First-principles data

compound, space group, system, theory, result
ordered Ba0.5Sr0.5Co2P4, No. 123, +3% biaxial strain in the (001) plane, r2SCAN, unit-cell parameter a 6.775 angstrom; length of lattice vector c 5.322 angstrom; mass density 4.815 g/cc; mean nearest-neighbour distance 2.319 angstrom; d_min(Co–first shell) 2.178 angstrom; distance from Co to its farthest first-shell neighbor 2.195 angstrom
LuCo3CuC, No. 191, -, r2SCAN, unit-cell parameter a 4.945 angstrom; length of lattice vector c 6.615 angstrom; mass density 10.13 g/cc; mean nearest-neighbour distance 2.166 angstrom; d_min(Lu–first shell) 2.790 angstrom; distance from Lu to its farthest first-shell neighbor 3.308 angstrom
Pd4Au5, No. 139, -, PBEsol, unit-cell parameter a 8.500 angstrom; length of lattice vector c 3.947 angstrom; mass density 16.43 g/cc; mean nearest-neighbour distance 2.799 angstrom
Sn2PtS3Se3, P3m1, at 4.5 GPa, HSE06+D3, unit-cell parameter a 3.652 angstrom; length of lattice vector c 16.03 angstrom; mass density 6.868 g/cc; mean nearest-neighbour distance 2.527 angstrom; d_min(Pt–first shell) 2.400 angstrom; distance from Pt to its farthest first-shell neighbor 2.463 angstrom
VWZn, No. 156, -2% biaxial strain in the (11-20) plane, r2SCAN, unit-cell parameter a 4.355 angstrom; length of lattice vector c 2.516 angstrom; mass density 11.85 g/cc; mean nearest-neighbour distance 2.516 angstrom; d_min(Zn–first shell) 2.516 angstrom; distance from Zn to its farthest first-shell neighbor 3.086 angstrom
ordered Ga0.75Al0.25P0.25As0.75, No. 25, -3% uniaxial strain along [100], HSE06, unit-cell parameter a 3.856 angstrom; unit-cell edge length b 7.956 angstrom; length of lattice vector c 5.691 angstrom; mass density 4.678 g/cc; mean nearest-neighbour distance 2.399 angstrom; d_min(Ga–first shell) 2.379 angstrom
TaNbB3, No. 38, +0.5% uniaxial strain along [010], r2SCAN, unit-cell parameter a 3.118 angstrom; unit-cell edge length b 3.319 angstrom; length of lattice vector c 19.42 angstrom; mass density 10.12 g/cc; mean nearest-neighbour distance 2.047 angstrom; d_min(Nb–first shell) 2.367 angstrom
LuBiC3N6, No. 146, +2% biaxial strain in the (0001) plane, HSE06, unit-cell parameter a 6.606 angstrom; length of lattice vector c 14.76 angstrom; mass density 4.502 g/cc; mean nearest-neighbour distance 1.410 angstrom; d_min(N–first shell) 1.202 angstrom; distance from N to its farthest first-shell neighbor 1.244 angstrom
NiPdAuZn3, No. 139, +0.75% biaxial strain in the (110) plane, r2SCAN, unit-cell parameter a 3.960 angstrom; length of lattice vector c 21.09 angstrom; mass density 11.21 g/cc; mean nearest-neighbour distance 2.600 angstrom; d_min(Zn–first shell) 2.494 angstrom; distance from Zn to its farthest first-shell neighbor 3.033 angstrom
Ni3O8, No. 148, -, r2SCAN, unit-cell parameter a 6.613 angstrom; length of lattice vector c 7.953 angstrom; mass density 5.029 g/cc; mean nearest-neighbour distance 1.573 angstrom
Pt5InGe, No. 123, -0.75% biaxial strain in the (001) plane, r2SCAN, unit-cell parameter a 3.961 angstrom; length of lattice vector c 7.247 angstrom; mass density 16.98 g/cc; mean nearest-neighbour distance 2.595 angstrom; d_min(In–first shell) 2.801 angstrom; distance from In to its farthest first-shell neighbor 2.870 angstrom
Pt2Ni3Pb4, No. 156, -1.5% biaxial strain in the (0001) plane, r2SCAN, unit-cell parameter a 4.260 angstrom; length of lattice vector c 10.68 angstrom; mass density 13.81 g/cc; mean nearest-neighbour distance 2.640 angstrom; d_min(Pb–first shell) 2.469 angstrom; distance from Pb to its farthest first-shell neighbor 2.912 angstrom
AuAg6, No. 166, at 10 GPa, r2SCAN, unit-cell parameter a 4.510 angstrom; length of lattice vector c 19.31 angstrom; mass density 12.36 g/cc; mean nearest-neighbour distance 2.750 angstrom
Zr6CrAs2, No. 189, at 20 GPa, r2SCAN, unit-cell parameter a 7.226 angstrom; length of lattice vector c 3.443 angstrom; mass density 7.990 g/cc; mean nearest-neighbour distance 2.647 angstrom; d_min(Cr–first shell) 2.496 angstrom; distance from Cr to its farthest first-shell neighbor 2.496 angstrom
Nb3SnC, No. 63, +3% biaxial strain in the (100) plane, r2SCAN, unit-cell parameter a 3.186 angstrom; unit-cell edge length b 11.78 angstrom; length of lattice vector c 8.882 angstrom; mass density 8.157 g/cc; mean nearest-neighbour distance 2.335 angstrom; d_min(Nb–first shell) 2.169 angstrom
BaAlBr6, Fm-3m, at 3 GPa, r2SCAN, unit-cell parameter a 10.88 angstrom; mass density 3.321 g/cc; mean nearest-neighbour distance 2.495 angstrom; d_min(Br–first shell) 2.420 angstrom; distance from Br to its farthest first-shell neighbor 2.420 angstrom; volumetric change -11.14 %